DFT results

When a (100)-oriented As1 F2 O1 Rb1 surface [P2_12_12_1, no. 19] is calculated with r²SCAN, the surface formation energy is 0.2 J m⁻².